Calculated properties

Formula; Space group; System; Functional; Remark; Result
MoW3Te8; P-6m2; -; DFT (LDA); -; lowest zone-center optical phonon frequency (negative if imaginary) 71.73 1/cm
InGa2AsSb2; P3m1; -4.5% biaxial strain in the (10-10) plane; DFT (LDA); -; near-Fermi-level density of states (DOS, window half-width ≈ 0.2 eV) 0.082 states/eV per atom
ordered Hf₀.₅Ti₀.₅Ni₂; F-43m, no. 216; -; DFT (PBEsol); -; incompressibility 201 GPa
Mg₂SO; Cmmm, no. 65; -; r2SCAN+D3(BJ)-ATM; -; atomic volume 17.1 Å3/atom
Ag2YGaSe4; I-4; -; DFT (r2SCAN); -; lowest zone-center optical phonon frequency (negative if imaginary) 20.59 1/cm
ordered W₁.₅Mo₀.₅AlC; P3m1, no. 156; -; hybrid DFT (HSE06); doubtful: it includes the strain energy of another functional's geometry; ΔEf -0.03 eV/atom
Ge2Y2S5; P-3m1; -; rVV10; -; "C13 21.88 GPa; C33 56.52 GPa; C44 11.64 GPa; polycrystalline Poisson's ratio ν (Hill average) 0.288"
SnSb₂Te₄; R-3m, no. 166; +2.4% biaxial strain in the (0001) plane; DFT (r2SCAN); -; theoretical E_gap 0.29 eV
CsLiMnTe₂ (cesium lithium manganese telluride); I-4m2, no. 119; -; SevenNet-0 (machine-learned potential); not the ground state; incompressibility 18 GPa
LaLuAg₂Cu₂Zn₆; Imm2, no. 44; -; DFT (r2SCAN); -; atomic volume 17.2 Å3/atom
YAu2; I4/mmm; -; DFT (PBEsol); -; "phonon contribution to the basal-plane electrical resistivity at room temperature 11.09 micro-ohm cm; phonon-limited electrical resistivity ρc at room temperature 9.038 micro-ohm cm; λep 0.203; mean free path le of conduction electrons at room temperature 15.90 nm"
SrZn3O4; Pm-3m; -; hybrid DFT (HSE06); -; theoretical Eg^dir 1.650 eV